compound, symmetry, system, theory, remark, result
Sc-Ti-Fe compound ScTiFe₂, P4/mmm, -, LDA (VWN), -, average DOS within approximately ±0.2 eV of the Fermi level 0.925 states/eV per atom; average Fermi velocity 2.941 10⁵ m/s; spin polarization near E_F -22.50 %; highest spin magnetic moment among all atomic sites 0.187 μB
Cd₈SeS₃Te₄, C2, -, DFT-r2SCAN, -, average distance from the Cd site to its 4 nearest neighbors 2.710 angstrom
Ca4SbS2Cl, I4/mmm, on the lattice of Ca4AsS2Cl, DFT-PBEsol, -, second-order elastic constant C33 121.8 GPa; second-order elastic constant C44 23.33 GPa; isotropic Poisson ratio (VRH) 0.258; polycrystalline longitudinal sound velocity 5.675 km s⁻¹; transverse wave speed c_T in a polycrystalline solid 3.242 km s⁻¹; Debye temperature (elastic) 373.7 K
Hf₆N₆TeS₂, P3̄1m, -, DFT-HSE06, -, electron effective mass m* 0.41 m_e
RuAl2, Fddd, -, RPA@r2SCAN, -, formation energy -0.72 eV per atom
Ti2MoGe2Si4, C222, -, r2SCAN-L, doubtful: it includes the strain energy of another functional's geometry, formation energy -0.33 eV per atom
CrV2Te4, C2/m, -, DFT-r2SCAN, doubtful: it includes the strain energy of another functional's geometry, formation energy -0.40 eV per atom
vanadium sulfide VS₂, P6̄m2, -, r2SCAN+D3(BJ), -, ρ_calc 3.554 g cm⁻³; mean nearest-neighbor separation 2.351 angstrom; length of lattice vector a 3.167 angstrom; lattice parameter c 18.57 angstrom; average distance from the V site to its 6 nearest neighbors 2.351 angstrom
ZrTiPd2Si2, P-4m2, P-4m2 order with 100% unlike pairs, DFT-r2SCAN, -, length of lattice vector a 4.218 angstrom; lattice parameter c 5.970 angstrom; ρ_calc 6.380 g cm⁻³; mean nearest-neighbor separation 2.570 angstrom
lanthanum uranium oxide La₆UO₁₂, R3̄, -, DFT-r2SCAN, without LO-TO splitting, highest-frequency Γ mode without LO–TO splitting 691 1/cm
Sn₃Ge₁₂Si, R3m, (0001) in-plane biaxial strain of +1.6%, DFT-HSE06, -, direction-averaged in-plane stress σ_ip (positive for tension) 2.288 GPa
K2SrZn2Se3S, P1, P1 order with 41% unlike pairs, DFT-r2SCAN, -, energy relative to the ordered Cm structure -5.412 meV atom⁻¹